First-principles data

When the Va_Si^× defect in beta-Si3N4 (supercell of 28 atoms, under nitrogen-rich conditions) is calculated with PBE+D3 (remark: doubtful: it includes the strain energy of another functional's geometry), the formation energy is 8.4 eV.
When ordered Ga0.5Al0.5P0.25As0.75 (space group P1) is calculated with DFT (PBE), the lattice constant a is 4.018 Å, the lattice constant b is 6.955 Å and the lattice constant c is 6.958 Å.
When the (001) surface of rock-salt MgSe (space group Fm-3m) (8.2 Å film) is calculated with HSE06@PBE, the calculated smallest direct gap is 3.214 eV. Experimentally, bulk MgSe (zinc blende, F-43m) has a band gap of 4.05 eV (300 K).
When a neutral As-on-Sb antisite in Ga2Al2SbAs3 (space group Amm2) (48-atom cell, from the pure elements) is calculated with SevenNet-l3i5 (machine-learned potential), the formation energy is -0.7 eV.
When the Ni-Pd compound NiPd (space group P-3m1) is calculated with MEAM (force field), the volume is 13 Å³/atom.
When ordered In0.5Al0.25Ga0.25P (space group Cm) is calculated with PBE0@PBE, the calculated smallest direct gap is 2.651 eV.
We ran MACE-MPA-0 (machine-learned potential) on ScIn3O6 (scandium indium oxide) (space group R32) and found that its elastic constant C44 is 63.14 GPa, its highest zone-centre vibration of the computed cell is 604.4 cm⁻¹, its Poisson's ratio (Hill average) is 0.319, its longitudinal speed of sound in a polycrystal is 6.248 km/s, its transverse speed of sound in a polycrystal is 3.222 km/s and its elastic Debye temperature is 457.4 K.
When LuTaO4 (space group Pc) is calculated with SevenNet-0 (machine-learned potential), the shear modulus (Hill average) is 57.09 GPa, the Young's modulus (Hill average) is 149.4 GPa, the Poisson's ratio (Hill average) is 0.308, the longitudinal speed of sound in a polycrystal is 4.673 km/s, the transverse speed of sound in a polycrystal is 2.461 km/s and the elastic Debye temperature is 354.6 K.
When a two-dimensional (2D) nanosheet of Bi2SSeTe (space group R3m) (3-layer slab) is calculated with HSE06@PBE, the calculated band gap is 1.0 eV.
When the (0001) surface of hcp Co (space group P63/mmc) (14.1 Å film) is calculated with DFT (LDA) (remark: doubtful: it includes the strain energy of another functional's geometry), the surface energy is 3.1 J/m2. In experiments on Co (β (HCP), P63/mmc), the mean surface energy is 2.1 J/m².
We ran PET-OMat-S (machine-learned potential) on LuCoMnSi2 (lutetium cobalt manganese silicide) (space group I-4m2) and found that its formation energy is -0.7 eV/atom.
We ran r²SCAN+D3(BJ) on a sheet of In5GaSe6 (space group Cm) (1 layer) (remark: doubtful) and found that its electron affinity is 4.1 eV.
We ran PBEsol+U on a (100) slab of TiIrO4 (titanium iridium oxide) (space group Cmmm) (thickness t = 12.8 Å) and found that its density of states within about 0.2 eV of the Fermi level is 0.476 states/eV per atom.
We ran r²SCAN+D4 on ordered Cd0.5Hg0.5S0.5Te0.5 (11-20) (space group P3m1) (thickness t = 6.7 Å) and found that its ionization potential is 5.8 eV.
When B2 W0.5Mo0.5 (110) (thickness t = 17.8 Å) is calculated with DFT (LDA), the calculated band gap is 0.0 eV.
We ran DFT (PBEsol) on a (101) slab of Hf2Ge (hafnium germanide) (space group I4/mcm) (thickness t = 8.2 Å) and found that its density of states within about 0.2 eV of the Fermi level is 0.721 states/eV per atom.
We ran DFT (PBE) on ZrSnS4 (space group Imma) and found that its calculated widest gap near the Fermi level is 0.289 eV and its calculated gap between filled and empty levels is 0.289 eV.
When ordered Ge0.5Si0.5O2 (010) (space group Cmmm) (thickness t = 12.3 Å) is calculated with MS2, the electron affinity is 5.4 eV.
When Ta2W2CN3 (space group P3m1) is calculated with MACE-MPA-0 (machine-learned potential), the bulk modulus is 350 GPa.
We ran DFT (LDA) on ordered CdS0.5Se0.5 (11-20) (space group P3m1) (thickness t = 8.6 Å) and found that its ionization potential is 6.2 eV.
When the (100) surface of anhydrite (CaSO4) (space group Cmcm) (3.5 Å film) is calculated with DFT (LDA), the surface energy is 0.5 J/m2.
When Al2InNP2 (space group Pm) is calculated with MACE-MPA-0 (machine-learned potential), the volume is 18 Å³/atom.
When Ta substituting for Re in cubic ReO3 (space group Pm-3m) (1 in 8) is calculated with DFT (PBEsol) (remark: doubtful: it includes the strain energy of another functional's geometry), the substitution energy is -3.4 eV.
We ran vdW-DF-C09 on the Ti_Zr defect in ordered Hf0.5Zr0.5N (space group P-6m2) (site fraction 1/9) (remark: doubtful: it includes the strain energy of another functional's geometry) and found that its substitution energy is 0.5 eV.